| Formula | Space group | System | Theory | Remark | Result |
|---|---|---|---|---|---|
| Ru₈₀O₂₀ as a non-crystalline solid | - | structure obtained by quenching the liquid | PBEsol | a learned potential made the glass | density of states at the Fermi level 0.87 states/(eV atom) |
| platinum | Fm-3m | isolated [111] nanowire with a diameter of 0.93 nm, made, periodic cell containing 31 atoms | PBEsol | - | density of states at the Fermi level 2.62 states/(eV atom) |
| nickel disilicide | Fm-3m | randomly distributed substitutional C on Si sites, 18% of Si sites, equivalent to 12.1 per 100 total lattice sites | LDA on PBEsol geometries | the lattice partly rebuilt itself on relaxing; a cell changed shape, which a film might not allow; not fully relaxed | density of states at the Fermi level 0.29 states/(eV atom) |
| Ir | Fm-3m | randomly placed interstitial B atoms, 5.8 per 100 lattice sites | r2SCAN on PBEsol geometries | - | density of states at the Fermi level 0.87 states/(eV atom) |
| WSi2 | I4/mmm | randomly placed C atoms on Si sites, 3.2 per 100 lattice sites, or 5% of the Si sites | PBEsol | many defects may have changed form on relaxing | density of states at the Fermi level 0.15 states/(eV atom) |
| ditungsten nitride | I4₁/amd | N lattice sites left vacant at random, 9% of N sites, equivalent to 3.1 per 100 total lattice sites | r2SCAN on PBEsol geometries | - | density of states at the Fermi level 0.49 states/(eV atom) |
| Ta | Im-3m | randomly placed interstitial N atoms, 3.0 per 100 lattice sites | r2SCAN on PBEsol geometries | - | density of states at the Fermi level 1.1 states/(eV atom) |
| molybdenum disilicide | I4/mmm | freestanding 0.23-nm-thick (110)-oriented thin film, 1-atomic-layer slab | PBEsol on rescaled r2SCAN geometries | - | density of states at the Fermi level 0.729 states/(eV atom) |
| titanium | P6₃/mmc | random distribution of interstitial hydrogen, 6.2 defects per 100 lattice sites | PBEsol | - | density of states at the Fermi level 1.1 states/(eV atom) |
| molybdenum phosphide | P-6m2 | isolated [2-1-10] nanowire with a diameter of 1.58 nm, made, 44-atom Mo₂₂P₂₂ repeat unit | PBEsol on rescaled r2SCAN geometries | functionals differ widely on its moments | density of states at the Fermi level 0.619 states/(eV atom) |
| NbSi2 | P6222 | randomly placed Nb atoms on Si sites, 12.2 per 100 lattice sites, or 18% of the Si sites | PBEsol | - | density of states at the Fermi level 0.47 states/(eV atom) |
| TiSi | Pnma | free-standing 0.18 nm thick (010) film, 1 atomic layer | r2SCAN | partly reconstructed from the ideal cut; magnetic here, unlike the bulk, perhaps spuriously; functionals differ widely on its moments | density of states at the Fermi level (broadened, with the Fermi level inside its gap) 0.0863 states/(eV atom) |